compound, space group, system, functional, remark, E_sol relative to the pure solute element [eV]
nickel monosilicide, Pmmn, dilute B dopant on a Si site (BSi), r2SCAN meta-GGA, with a chemical potential of -0.16 eV for the replaced atom, 1.12